First-principles data

TaAs (space group I4_1md); r2SCAN; nearest neighbours (Ta–As): 2.61 Å
NbNiGa (space group F-43m); r2SCAN; highest polar longitudinal frequency: 304 cm-1
BiSbTe2S (space group R3m); r²SCAN and r²SCAN+rVV10; highest polar longitudinal frequency: 229 cm-1
Pt7Cu (space group Fm-3m); r2SCAN; phonon energy below which half of the resistivity at 77 K lies: 11 meV